Simulation summary

## Co4FeZr in F-43m
SOGGA11 results
density of states within about 0.4 eV of the Fermi level: 1.363 states/eV per atom
spin polarisation near the Fermi level: -59.93 %
largest spin moment on one atom: 2.748 μB

## TiCuAg2S4 in I-42m
r2SCAN results
lattice constant a: 5.455 Å
lattice constant c: 11.38 Å

## BaPtAl2 in R3m, (11-20) surface, 8.7 Å film
PBEsol results
work function: 3.22 eV

## Ga2InAu4, (10-11)-oriented film, thickness ≈ 11 Å, indices referred to the ordered cell
r2SCAN results
density of states within about 0.2 eV of the Fermi level: 0.351 states/eV per atom